Ba3 Ga1 Ge6 Pd3 Si2 (Fmm2)
functional: BEEF-vdW
remark: doubtful: it includes the strain energy of another functional's geometry
ΔH_mix relative to BaPdSiGe₂ (I4mm) and BaPdGaGe₂ (I4mm): -4.407 meV per atom